DFT results

At the DFT (r2SCAN) level, La2Sc2N3F3 (space group Pm) shows an electron band mass of 0.95 m₀.

According to DFT (PBEsol), Al3PAs2 (space group Imm2) (-1.5% uniaxial strain along [010]) has a directionally averaged hole effective mass (harmonic mean) of 0.275 m₀, an elastic strain energy of 1.801 meV atom⁻¹ and a uniaxial stress (+ tensile, − compressive) of -1.715 GPa.